PBE+D3(BJ) run on ordered W0.5Mo0.5PCl (space group P-6m2, hexagonal) (remark: without LO-TO splitting) finished: highest zone-center phonon = 339 cm-1
SevenNet-0 (machine-learned potential) run on AgTlI2 (space group I4/mcm, tetragonal), (001)-plane biaxial strain: +1%, cell clamped out of plane (remark: without LO-TO splitting) finished: highest zone-center phonon = 103 cm-1
Stillinger-Weber (force field) run on ordered Cd0.5Hg0.5S (space group P3m1, trigonal), +1% axial strain in the [0001] direction (remark: without LO-TO splitting) finished: highest zone-center phonon = 369 cm-1
PBE run on hcp Rh (space group P63/mmc) (remark: without LO-TO splitting) finished: highest zone-center phonon = 239 cm-1
PET-OMat-S (machine-learned potential) run on Fe6CoPd (space group Amm2, orthorhombic) (remark: without LO-TO splitting) finished: highest zone-center phonon = 295 cm-1
MACE-MPA-0 (machine-learned potential) run on PbFe2TiO6 (space group R3) (remark: without LO-TO splitting) finished: highest zone-center phonon = 623 cm-1
PET-OMat-S (machine-learned potential) run on Li2VCo3O8 (space group R3m) (remark: without LO-TO splitting) finished: highest zone-center phonon = 753 cm-1
PBEsol run on K4Ag2AsBi (space group Amm2), -1.5% biaxial strain in the (001) plane (remark: without LO-TO splitting) finished: highest zone-center phonon = 212 cm-1